We ran r2SCAN+rVV10 on BiFeYLa2 [P4/mmm, no. 123] and found that its B0 is 58 GPa. When PbLuF5 [C2/c] is calculated with HSE06, the calculated energy band gap is 6.5 eV. We ran r2SCAN+rVV10 on URb2Po3 [C2/m, no. 12] and found that its V/N is 43 A^3/atom. When ordered Hf0.5Zr4.5Sn [P4/mmm, no. 123] is calculated with r2SCAN (remark: metallic, and in good metals electrons carry most of the heat), the bulk/shear modulus ratio is 2.39, the longitudinal sound velocity vL is 4.55 km s⁻¹, the vt is 2.36 km s⁻¹, the average elastic wave velocity vm is 2.64 km s⁻¹, the ΘD is 278 K and the minimum lattice thermal conductivity is 0.64 W/m-K. We ran r2SCAN+U on NpRbCs2Br6 [P2_1/c, no. 14] and found that its Np atomic magnetic moment μ(Np) is 3.78 Bohr magnetons. When Bi2CaO4 [Pnma, no. 62] is calculated with r2SCAN, the 6s orbital population per Bi atom (occupied states) is 1.7, the Bi 6s-band center vs. VBM (occupied states) is -8.69 eV, the 6p orbital population per Bi atom (occupied states) is 1.5, the Bi 6p-band center vs. VBM (occupied states) is -3.76 eV, the 2p orbital population per O atom (occupied states) is 5.1 and the O 2p-band center vs. VBM (occupied states) is -2.48 eV. We ran r2SCAN on Ta5Ti [P2_1/m, no. 11] and found that its ε′(633 nm) is -5.3 and its imaginary part of the dielectric constant at a wavelength of 633 nm is 6.7. When Hf3Ti4Bi2 [C2/m] is calculated with r2SCAN, the heat of formation is -0.1 eV per atom. We ran r2SCAN on Zr2Ti3Cu2 [R3m] and found that its product of resistivity and electron mean free path along the least favourable axis is 24.8 ×10⁻¹⁶ Ω m². When Pt3Co2 [I4/mmm, no. 139] is calculated with r2SCAN, the Fermi-level DOS including spin-orbit effects is 0.74 per eV per atom and the spin-orbit-corrected cohesive energy E_coh is 5.07 eV per atom. We ran r2SCAN+rVV10 on PbAgTl2Br5 [Cmc2_1, no. 36] and found that its principal component of the electric field gradient at the silver site is 8.51 ×10²¹ V/m², its Ag quadrupolar asymmetry parameter ηQ is 0.39, its principal component of the electric field gradient at the lead site is 3.92 ×10²¹ V/m² and its Pb quadrupolar asymmetry parameter ηQ is 0.20. When BiY3Te2 [Immm, no. 71] is calculated with r2SCAN+rVV10, the Bader partial charge averaged over Y sites is 1.66 e, the Bader partial charge averaged over Bi sites is -1.81 e and the Bader partial charge averaged over Te sites is -1.58 e. We ran r2SCAN on Au8Mn [I4/mmm, no. 139] and found that its modulus of rigidity is 16.9 GPa, its Young's modulus is 48.8 GPa, its ν is 0.44, its crystallographic density Dx is 17.4 g/cc, its bulk modulus under hydrostatic loading is 147 GPa and its AU is 1.0. We ran r2SCAN on Ru2LaSiAs [I4mm, no. 107] and found that its ⟨ε2^inter⟩ (800–2500 nm) is 18. When Ac2YK3O6 [C2/m, no. 12] is calculated with r2SCAN shifted to the HSE06 gap, the long-wavelength index of refraction is 1.82, the electronic dielectric constant is 3.32, the RI at 589 nm is 1.85, the long-wavelength Δn is 0.073, the refractive-index anisotropy at 589 nm is 0.079 and the Abbe number Vd is 37. When C14 Laves phase Fe2Nb is calculated with r2SCAN, the 11 component of the elastic stiffness tensor in Voigt notation is 308 GPa, the 12 component of the elastic stiffness tensor in Voigt notation is 111 GPa, the 13 component of the elastic stiffness tensor in Voigt notation is 98.6 GPa, the 33 component of the elastic stiffness tensor in Voigt notation is 333 GPa and the 44 component of the elastic stiffness tensor in Voigt notation is 79.4 GPa. When In4Rh2LaCa [Amm2, no. 38] is calculated with r2SCAN, the B0 is 78 GPa. We ran HSE06 on NpLaLiO5 [C2/c, no. 15] and found that its calculated minimum direct band gap is 3.85 eV. We ran r2SCAN+rVV10 on C4H20FO4P [I41/a] and found that its minimum hydrogen–oxygen bond distance d_min is 0.98 Å, its minimum carbon–hydrogen bond distance d_min is 1.09 Å, its minimum hydrogen–fluorine bond distance d_min is 1.63 Å and its minimum carbon–phosphorus bond distance d_min is 1.78 Å. When ZnAu4Mg2Ca [R-3m, no. 166] is calculated with r2SCAN, the B0 is 67 GPa. We ran r2SCAN on AlErGe [Cmcm, no. 63] and found that its ⟨ε2^inter⟩ (800–2500 nm) is 24. We ran r2SCAN on Y2ScP3 [I4/mmm] and found that its ħω_p is 1.93 eV, its RMS Fermi velocity is 6.10 ×10⁵ m/s, its bulk resistivity × electron mean free path is 82.2 ×10⁻¹⁶ Ω m², its smallest intraband plasma frequency is 1.88 eV, its ωp,max is 2.04 eV and its ρ0λ along the best axis is 72.4 ×10⁻¹⁶ Ω m². We ran r2SCAN+rVV10 on PdSr2Sb2 [C2/m, no. 12] and found that its minimum palladium–antimony bond distance d_min is 2.67 Å and its minimum strontium–antimony bond distance d_min is 3.21 Å. We ran r2SCAN on Ni6RhGe [C2/m] and found that its 4p orbital population per Ge atom (occupied states) is 3.2 and its centroid of the occupied Ge 4p PDOS (EF = 0) is -4.96 eV.